* Hf2GeSiO8 in P2/m: TPSS (remark: doubtful: it includes the strain energy of another functional's geometry) enthalpy of formation -2.8 eV per atom
* trigonal Mo2S3Te3Zr in P3m1: r²SCAN+rVV10 enthalpy of formation -0.7 eV per atom